Simulation summary

PBEsol run on RuRh2Pt (I4/mmm) finished: lowest optical phonon at the zone centre (negative if imaginary) = 169.1 cm⁻¹, resistivity from phonons at 300 K (in the basal plane) = 6.845 μΩ cm, resistivity from phonons at 300 K (along c) = 10.14 μΩ cm, electron-phonon coupling constant λ = 0.385, electrons' mean free path at 300 K = 6.649 nm
PET-MAD-S 1.6 (machine-learned potential) run on Mg2HgZnS4 (P-4m2, #115) finished: lowest optical phonon at the zone centre (negative if imaginary) = 34.62 cm⁻¹, mean lattice thermal conductivity at 300 K = 3.624 W/(m K), lattice thermal conductivity across the c axis at 300 K = 4.746 W/(m K), lattice thermal conductivity along the c axis at 300 K = 1.380 W/(m K), mean lattice thermal conductivity at 300 K with a single isotope of each element = 3.760 W/(m K)